compound & space group & theory & remark & net spin moment [Bohr magnetons per atom] \\
\hline
MgBeSi2C3 & P63/mmc & r²SCAN & - & 0.00 \\
orthorhombic YRuH$_3$ & Cmcm, No. 63 & PBEsol & - & 0.00 \\
tetragonal CsK$_2$PdH$_3$ & P4/mmm, No. 123 & r²SCAN & - & 0.00 \\
orthorhombic K$_2$Te$_3$ (potassium tritelluride) & Immm, No. 71 & r²SCAN & - & 0.00 \\
hexagonal Zr$_4$BSe$_3$ & P6$_3$/mmc, No. 194 & r²SCAN & - & 0.00 \\
orthorhombic Y$_2$BeB$_3$ & Pmm2, No. 25 & r²SCAN & - & 0.07 \\
AcCuPb & P63/mmc & r²SCAN & - & 0.00 \\
SnSiO4 & Cmmm & HSE06 & - & 0.00 \\
Mg2AgGa & Fm-3m & r²SCAN & - & 0.00 \\
Pd2PtTl3 & Cmmm & r²SCAN & - & 0.00 \\
orthorhombic Ni$_5$Te$_4$ & Pmm2, No. 25 & r²SCAN & - & 0.00 \\
tetragonal Sr$_3$Tl$_2$Br$_2$ & I4/mmm, No. 139 & r2SCAN+rVV10 & - & 0.00 \\
trigonal Mg$_3$Ti$_5$C$_2$O$_4$ & P3m1, No. 156 & r²SCAN & - & 0.00 \\
hexagonal DyTaN$_2$ & P6$_3$/mmc, No. 194 & r²SCAN & 4f moments left out & 0.00 \\
hexagonal Li$_2$IrPt & P$\bar{6}$m2, No. 187 & r²SCAN & - & 0.00 \\
Cs2HgS2 & Ibam & r2SCAN+rVV10 & - & 0.00 \\